DFT results

SnGe3 (tin germanide) (space group P3m1, trigonal) / rVV10 / calculated energy gap between occupied and unoccupied states: 0.000 eV
Zr3PtS8 (space group R-3m), neutral O interstitial, 24-atom cell / r2SCAN+rVV10 / calculated energy gap between occupied and unoccupied states: 0.000 eV